Relaxed structures from a DFT study of the recoil ejection of Cl from the surface of initially bare α-quartz SiO2(0001), closed by siloxane bridges, then modified (added HCl: 0.7 per nm²)

They can include metastable forms, forms that only their symmetry keeps from distorting, and reference structures, such as a clean host or a free molecule. Many lattices were held, and may come from another functional. Learned potentials proposed many of the starting structures, and made any amorphous part.

A slab (1 Cl, 15 H, 77 O and 35 Si atoms), relaxed in r2SCAN with the first 56 atoms held:
128
Lattice="12.8783 0 0 -6.4392 11.153 0 0 0 24.6" pbc="T T F"
O 4.898 0.035 2
H 0.004 0.703 2.009
O 0.299 1.628 2
H 8.283 2.296 2.009
O 8.578 3.221 2
H 3.683 3.89 2.009
O 3.978 4.815 2
H -0.916 5.483 2.009
O -0.621 6.408 2
H 7.363 7.076 2.009
O 7.658 8.001 2
H 2.764 8.669 2.009
O 3.058 9.595 2
H -1.836 10.263 2.009
H 6.634 0.006 2.192
H 2.035 1.599 2.192
H 10.314 3.192 2.192
H 5.714 4.786 2.192
H 1.115 6.379 2.192
H -3.484 7.972 2.192
H 4.794 9.565 2.192
O 7.541 0.274 2.441
O 2.942 1.867 2.441
O -1.658 3.46 2.441
O 6.621 5.053 2.441
O 2.022 6.647 2.441
O -2.578 8.24 2.441
O 5.701 9.833 2.441
Si 4.106 0.968 3.098
Si -0.493 2.562 3.098
Si 7.786 4.155 3.098
Si 3.187 5.748 3.098
Si -1.413 7.341 3.098
Si 6.866 8.935 3.098
Si 2.267 10.528 3.098
O 9.677 0.513 3.697
O 5.077 2.107 3.697
O 0.478 3.7 3.697
O 8.757 5.293 3.697
O 4.157 6.887 3.697
O -0.442 8.48 3.697
O -5.042 10.073 3.697
O -0.869 1.538 4.291
O 7.41 3.131 4.291
O 2.81 4.724 4.291
O -1.789 6.317 4.291
O 6.49 7.911 4.291
O 1.891 9.504 4.291
O -2.709 11.097 4.291
Si 10.744 0.739 4.89
Si 6.144 2.333 4.89
Si 1.545 3.926 4.89
Si -3.054 5.519 4.89
Si 5.225 7.113 4.89
Si 0.625 8.706 4.89
Si -3.974 10.299 4.89
O 4.709 10.443 5.449
O 6.622 0.901 5.46
O 1.988 2.517 5.546
O 10.2 4.068 5.475
O 5.598 5.662 5.477
O 0.995 7.245 5.455
O -3.599 8.853 5.474
O 1.816 0.006 6.101
O 10.15 1.569 6.137
O 5.539 3.163 6.135
O 0.909 4.76 6.112
O -3.617 6.373 6.142
O 4.607 7.956 6.124
O 0.082 9.531 6.152
Si -0.241 11.026 6.644
Si 10.099 3.066 6.728
Si 5.519 4.662 6.731
Si 0.892 6.251 6.712
Si -3.649 7.87 6.741
Si 4.572 9.457 6.706
Si 1.826 1.47 6.755
O -1.808 10.993 6.967
H 4.184 0.637 7.301
O 3.229 9.627 7.619
O 0.53 1.621 7.709
O 8.769 3.144 7.658
O -1.56 3.428 7.727
O 4.205 4.728 7.688
O 6.751 5.052 7.705
O -0.414 6.343 7.675
O 2.139 6.59 7.681
O 7.911 7.962 7.691
O -2.418 8.262 7.72
O 5.796 9.797 7.706
O 3.079 1.679 7.811
O 7.022 0.305 7.961
Si 3.164 9.443 9.246
Si 0.465 1.444 9.335
Si 8.679 2.967 9.281
Si -1.454 3.498 9.343
Si 4.151 4.617 9.316
Si 6.873 5.123 9.323
Si -0.477 6.225 9.304
Si 2.266 6.698 9.293
Si 7.834 7.834 9.317
Si -2.313 8.365 9.33
Si 5.909 9.885 9.32
Si 3.222 1.861 9.439
Si 7.533 0.278 9.48
O 3.282 7.884 9.642
O 8.656 1.414 9.67
O 7.897 6.281 9.746
O -5.933 11.04 9.728
O 4.221 3.068 9.755
O 7.365 3.685 9.847
O -0.463 4.683 9.762
O -1.299 9.501 9.837
O 1.785 10.015 9.811
O -0.877 2.101 9.893
O 2.809 5.292 9.863
O -1.801 6.928 9.856
O 0.814 6.96 9.935
O 6.472 8.478 9.864
O 4.44 10.178 9.918
O 1.744 2.175 9.993
O 9.954 3.688 9.963
O 5.414 5.392 9.951
O -3.781 8.614 9.957
O 3.753 0.517 10.111
O 6.345 0.532 10.543
Si -1.455 10.843 10.725
Cl -1.789 10.434 12.661
